DFT results

When Ti3VO8 (C222) (biaxial ε_∥ = -2.25%, (100) plane) is calculated with DFT (PBEsol), the volume is 10.9 Å³ per atom.

We ran DFT (PBEsol) on Co3Ni3Cu (Cm) and found that its volume is 10.5 Å³ per atom.

We ran DFT (PBEsol) on Mo4Au3O12 (Im-3) (-1% biaxial strain in the (001) plane) and found that its volume is 11.5 Å³ per atom.

When Na2NiO3 (C2/m) is calculated with DFT (PBEsol), the volume is 10.1 Å³ per atom.